Calculated properties

According to r²SCAN-D4//ωB97X-D3(BJ), the CrO₂F⁺ + F + 2e⁻ channel in electron ionization of gaseous CrO₂F₂ (remark: not checked against measurements) has a thermochemical threshold at 0 K of 15.51 eV.
At the ωB97M-V//ωB97X-D3(BJ) level, the gas-phase ion-pair formation e⁻ + HfCl3(SMe) → HfCl2(SMe)⁺ (rearranged) + Cl⁻ + e⁻ (remark: not checked against measurements) shows a thermochemical threshold at 0 K of 8.90 eV.
According to ωB97M-V//ωB97X-D3(BJ), the gas-phase dissociative electron attachment e⁻ + SnCl2(OEt) → SnCl2 + OEt⁻ (remark: not checked against measurements) has a thermochemical threshold at 0 K of -0.27 eV.
According to CCSD(T)//ωB97X-D3(BJ), the gas-phase electron-impact dissociative ionization OsS₃ + e⁻ → S⁺ + OsS₂ + 2e⁻ (remark: not checked against measurements; a large triples correction) has a thermochemical threshold at 0 K of 15.16 eV.
At the CCSD(T)//ωB97X-D3(BJ) level, the gas-phase dissociative ionization e⁻ + GeH3(OiPr) → GeH3⁺ + OiPr + 2 e⁻ (remark: not checked against measurements) shows a thermochemical threshold at 0 K of 11.82 eV.
At the B2GP-PLYP-D3(BJ)//ωB97X-D3(BJ) level, the gas-phase dissociative ionization e⁻ + GeHMe2 → GeMe2⁺ + H + 2 e⁻ (remark: not checked against measurements) shows a thermochemical threshold at 0 K of 10.06 eV.
At the r²SCAN-D4//ωB97X-D3(BJ) level, the gas-phase dissociative electron attachment e⁻ + Te(NMe2)(OH) → Te(OH) + NMe2⁻ (remark: not checked against measurements) shows a thermochemical threshold at 0 K of 1.37 eV.
According to r²SCAN-D4//ωB97X-D3(BJ), the reaction C₂F₆(g) + e⁻ → CF₃⁺(g) + CF₃(g) + 2e⁻ (parent molecule: hexafluoroethane) has a thermochemical threshold at 0 K of 12.91 eV.